DFT results

DFT-HSE06 gives a Cr atom occupying an In lattice site in c-In₂O₃ (charge 0, spin 3/2, on the In site with 6 O at a mean 2.18 Å, about S6 symmetry, nucleus: In with 6 O at 2.13 to 2.24 Å, 3.81 Å from the atom with the most spin, mean of 6 alike) (remark: the sign means little, as η is near 1) an e²Qq/h of ¹¹⁵In of 117 MHz and an electric field gradient asymmetry parameter of 0.92.
DFT-HSE06 predicts that Zn on Ga's site next to Zn on Ga's site in InGaZnO4 (space group P2/m) (Ga and Zn ordered in rows, charge +1, spin 3/2, about Cs symmetry, nucleus: In with 6 O at 2.15 to 2.23 Å, 6.59 Å from the atom with the most spin) has an e²Qq/h of ¹¹⁵In of 181 MHz, an electric field gradient asymmetry parameter of 0.46, an atomic spin population (Voronoi partitioning) of -0.001 electrons, a s-orbital spin population in the atom's PAW sphere of -0.002 electrons, a local p-channel spin population (PAW-sphere projection) of -0.001 electrons and an atomic d spin population ρd (PAW sphere) of 0.001 electrons.